compound  symmetry  case  theory  remark  result
Fe-Al compound Fe<sub>3</sub>Al  I4/mmm  (100) surface plane, 6.0 Å thick film  HSE06  doubtful: the run may have ended in a false, metastable or unconverged electronic or spin state  electronic density of states near the Fermi level (within about 0.2 eV) 0.276 states/eV per atom; spin polarisation in the vicinity of the Fermi level -15.68 %
TaWMo3  Cm  (010) surface, 6.7 Å film  PBEsol  -  electronic density of states near the Fermi level (within about 0.2 eV) 0.970 states/eV per atom